{"formula": "NaS", "sg": "Cmcm, no. 63", "case": "ε_biaxial = +1.5%, strain plane (11-20)", "xc": "PBEsol", "calculated maximum gap around the Fermi energy [eV]": 1.148, "calculated energy gap between occupied and unoccupied states [eV]": 1.148}